amorphous Zr-La-O-N (cation ratio Zr:La = 85:15, N/(N+O) = 0.3) | r2SCAN+rVV10 (remark: a learned potential made the glass; this method failed its lab check; its conductivities tend to be low) | Allen–Feldman thermal conductivity κ_AF at 300 K 0.912 W/m-K | D_th at 300 K 0.392 mm²/s
amorphous La₀.₇₁Zr₀.₂₉Ox | r2SCAN+rVV10 (remark: a learned potential made the glass; this method failed its lab check; its conductivities tend to be low) | Allen–Feldman thermal conductivity κ_AF at 300 K 0.757 W/m-K | D_th at 300 K 0.347 mm²/s
amorphous Hf₀.₇Ga₀.₃Ox | r2SCAN+rVV10 (remark: a learned potential made the glass; this method failed its lab check; its conductivities tend to be low) | Allen–Feldman thermal conductivity κ_AF at 300 K 0.801 W/m-K | D_th at 300 K 0.315 mm²/s
amorphous Ge–Sb–Se (15 at.% Ge, 20 at.% Sb and 65 at.% Se) | r2SCAN+rVV10 (remark: a learned potential made the glass; this method failed its lab check; its conductivities tend to be low) | Allen–Feldman thermal conductivity κ_AF at 300 K 0.146 W/m-K | D_th at 300 K 0.113 mm²/s
amorphous Ta₀.₇₁Ge₀.₀₅Te₀.₂₄Ox | r2SCAN+rVV10 (remark: a learned potential made the glass; this method failed its lab check; its conductivities tend to be low) | Allen–Feldman thermal conductivity κ_AF at 300 K 0.610 W/m-K | D_th at 300 K 0.286 mm²/s
amorphous Al₀.₅₅Hf₀.₁₈La₀.₁₆Ti₀.₁₁Ox | r2SCAN+rVV10 (remark: a learned potential made the glass; this method failed its lab check; its conductivities tend to be low) | Allen–Feldman thermal conductivity κ_AF at 300 K 0.939 W/m-K | D_th at 300 K 0.389 mm²/s
amorphous Ti₀.₅₁Al₀.₄₉Ox | r2SCAN+rVV10 (remark: a learned potential made the glass; this method failed its lab check; its conductivities tend to be low) | Allen–Feldman thermal conductivity κ_AF at 300 K 1.36 W/m-K | D_th at 300 K 0.516 mm²/s
amorphous zirconium silicon hafnium oxide (Si/(Zr+Si+Hf) = 0.35, Hf/(Zr+Si+Hf) = 0.14) | r2SCAN+rVV10 (remark: a learned potential made the glass; this method failed its lab check; its conductivities tend to be low) | Allen–Feldman thermal conductivity κ_AF at 300 K 0.787 W/m-K | D_th at 300 K 0.349 mm²/s
amorphous Ge–Si–Se (14 at.% Ge, 23 at.% Si and 63 at.% Se) | r2SCAN+rVV10 (remark: a learned potential made the glass; this method failed its lab check; its conductivities tend to be low) | Allen–Feldman thermal conductivity κ_AF at 300 K 0.157 W/m-K | D_th at 300 K 0.128 mm²/s
amorphous Sn6Se94 | r2SCAN+rVV10 (remark: a learned potential made the glass; this method failed its lab check; its conductivities tend to be low) | Allen–Feldman thermal conductivity κ_AF at 300 K 0.128 W/m-K | D_th at 300 K 0.100 mm²/s
amorphous Al77Y12K11 oxide | r2SCAN+rVV10 (remark: a learned potential made the glass; this method failed its lab check; its conductivities tend to be low) | Allen–Feldman thermal conductivity κ_AF at 300 K 1.05 W/m-K | D_th at 300 K 0.475 mm²/s
amorphous Al₀.₆₄Si₀.₃₆Ox | r2SCAN+rVV10 (remark: a learned potential made the glass; this method failed its lab check; its conductivities tend to be low) | Allen–Feldman thermal conductivity κ_AF at 300 K 1.15 W/m-K | D_th at 300 K 0.532 mm²/s
amorphous Ge–Se–S (9 at.% Ge, 83 at.% Se and 8 at.% S) | r2SCAN+rVV10 (remark: a learned potential made the glass; this method failed its lab check; its conductivities tend to be low) | Allen–Feldman thermal conductivity κ_AF at 300 K 0.124 W/m-K | D_th at 300 K 0.0981 mm²/s
amorphous As–P–Te–Se (18 at.% As, 9 at.% P, 21 at.% Te and 52 at.% Se) | r2SCAN+rVV10 (remark: a learned potential made the glass; this method failed its lab check; its conductivities tend to be low) | Allen–Feldman thermal conductivity κ_AF at 300 K 0.137 W/m-K | D_th at 300 K 0.106 mm²/s
amorphous Ga–Ge–Te–Se (28 at.% Ga, 29 at.% Ge, 26 at.% Te and 17 at.% Se) | r2SCAN+rVV10 (remark: a learned potential made the glass; this method failed its lab check; its conductivities tend to be low) | Allen–Feldman thermal conductivity κ_AF at 300 K 0.204 W/m-K | D_th at 300 K 0.144 mm²/s
amorphous Ge13Se87 | r2SCAN+rVV10 (remark: a learned potential made the glass; this method failed its lab check; its conductivities tend to be low) | Allen–Feldman thermal conductivity κ_AF at 300 K 0.126 W/m-K | D_th at 300 K 0.0996 mm²/s